When an antiparallel-stacked SnS₂ bilayer in the AbC AcB configuration (in-plane lattice strained -4% along both axes, site letters run upward, cations lowercase and anions uppercase) is calculated with DFT (LDA) (remark: not checked against measurements), the interlayer distance between facing atomic planes is 2.875 Å, the electrostatic potential jump from the vacuum below to the vacuum above is 4.3 mV, the rigid-layer shear (C) mode frequency is 20.1 cm⁻¹, the rigid-layer breathing mode frequency is 33.0 cm⁻¹ and the difference in mean electrostatic potential at the atomic sites (upper layer minus lower) is 7.0 mV.
We ran r2SCAN ΔSCF on r2SCAN+rVV10 geometries on an I atom (in HfI2; bonded to Hf, and to Hf of the surface; accepting an H bond from O) of the adsorbed product of the step O-H* + O-HfI3* → (O)2HfI2* + HI (earlier: HfI4 binds at O-H and loses I as HI) on hydroxylated monoclinic HfO₂ (-111) facet with 2.3 terminal OH and 2.3 μ-OH groups per nm² (adsorbed at an areal density of 0.76/nm²) (remark: not checked against measurements; the product may have lower forms) and found that its I 3d5/2 CLS vs. Hf-bonded I in gas-phase HfI₄ is -2.24 eV, its ΔBE_initial(I 3d5/2) vs. I bonded to Hf in HfI₄(g) is -1.34 eV and its core-hole screening part of the I 3d5/2 CLS relative to I bonded to Hf in an isolated HfI₄ molecule is -0.90 eV.
When the reaction O-AlMe2* + O3 → O-AlMe(CH2-OOOH)* (oxidant's insertion; following O-H* + AlMe3 → O-AlMe2* + CH4; the grafted Al is bonded to one O and one OH of the surface) on hydroxylated (0001) surface of α-Al₂O₃ with a bridging OH density of 15.3 nm⁻² (1.37 nm² surface cell) is calculated with rev-vdW-DF2//r2SCAN+rVV10 (remark: not checked against measurements), the E(product, best site found) − E(separated reactants) is -2.36 eV.
We ran DD-r2SCAN on a V_O center in hexagonal La₂O₃ (global-minimum configuration found for each charge state) (remark: the supercell may bias an open shell's anisotropy; not checked against measurements) and found that its strain derivative of the defect formation energy, dE_f/dε, for biaxial tension in the (001) plane, q = +1, EF at the VBM is -55 meV/% and its first derivative of the defect formation energy with respect to tensile strain, [100] uniaxial stress, q = +1, Fermi level pinned at the top of the valence band is -11 meV/%.